{"compound": "HfO₂ (polar orthorhombic Pca2₁) doped with Mg on 3.12% of the cation sublattice and charge-balanced by vacancies on 1.56% of O sites", "system": "(111) film, 0% biaxial strain, one Hf₃₁MgO₆₃ SQS", "method": "r²SCAN+rVV10", "mean qB(Mg) [e]": 1.77, "mean qB(Hf) [e]": 2.73, "mean qB(O) [e]": -1.37}